Computed values

According to r²SCAN, AsBeGeP (space group I2$_{1}$2$_{1}$2$_{1}$) (remark: signs depend on the cell's orientation) has an ions' part of the Pockels coefficient (r63) of -0.22 pm/V, an ions' part of the Pockels coefficient (r41) of -0.31 pm/V and an ions' part of the Pockels coefficient (r52) of -0.39 pm/V. According to r²SCAN+SOC, p-type conduction in Ga$_{2}$SiTe (space group I$\bar{4}$2d) (remark: The undoped crystal's own electrons and holes change the coefficient by 10 μV/K or more up to 10¹⁸ per cm³ at 900 K, and the second set's often at heavier doping and lower temperature too. Those values hang on the gap, and on giving electrons and holes the same relaxation time. r2SCAN usually makes a gap too narrow. HSE06 gives these bands a gap of 1.28 eV) has a Seebeck coefficient at 600 K (doping 1e+18 per cm³) of 528 μV/K, a Seebeck coefficient at 600 K (doping 1e+19 per cm³) of 335 μV/K, a Seebeck coefficient at 600 K (doping 1e+20 per cm³) of 169 μV/K and a Seebeck coefficient at 600 K (doping 1e+21 per cm³) of 70 μV/K.